{"formula": "V_O+NH defect near the interface of a-HfO2 on single-layer WSe2", "case": "2.0 Å into the amorphous HfO2 from interface 1", "xc": "r²SCAN+rVV10", "remark": "one site in one model; this method missed its lab check", "N-H bond length (charge state 0) [Å]": 1.027, "harmonic N-H stretch wavenumber (charge state 0) [cm-1]": 3358, "anharmonic N-H stretch wavenumber (charge state 0) [cm-1]": 3191, "harmonic N-D stretch wavenumber (charge state 0) [cm-1]": 2454, "anharmonic N-D stretch wavenumber (charge state 0) [cm-1]": 2364}